DFT results

According to r2SCAN, Sb2S3 (Fddd) has an onset of strong absorption (10 per μm) of 1.183 eV, a reflectance at 589 nm of 39.98 %, a refractive index at 589 nm of 4.043, an extinction coefficient at 589 nm of 1.231, a refractive index at 193 nm of 1.011 and an extinction coefficient at 193 nm of 1.717. As measured, Sb2S3 (amorphous) has a refractive index of 3.148 (at 633 nm, ellipsometry).